Calculations on the (001) face of Ti3CO3 in P21/m with r²SCAN yield a surface energy per unit area of 0.84 J m-2.